When Ga on Si's site next to Sn on Si's site in diamond cubic Si (Fd-3m) (charge 0, spin 1/2, about C3v symmetry, nucleus: Si with 4 Si at 2.35 to 2.36 Å, 7.74 Å from the atom with the most spin, mean of 3 alike) is calculated with r²SCAN on HSE06 geometries (remark: probably depends on the cell's size; the isotropic part lacks core polarization), the isotropic ²⁹Si hyperfine coupling a is -4.00 MHz and the axial ²⁹Si hyperfine coupling b (A∥ = a + 2b) is -1.67 MHz.
When Ti on Si's site next to a vacancy of C in 4H-SiC (P63mc) (4H polytype, charge -1, spin 1/2, on the hexagonal site of C and the quasi-cubic site of Si, about Cs symmetry, nucleus: Si with 4 C at 1.85 to 1.89 Å, 3.12 Å from the atom with the most spin, mean of 2 alike) is calculated with DD-PBE0 on HSE06 geometries (remark: the isotropic part lacks core polarization), the isotropic ²⁹Si hyperfine coupling a is -10.8 MHz and the axial ²⁹Si hyperfine coupling b (A∥ = a + 2b) is 0.36 MHz.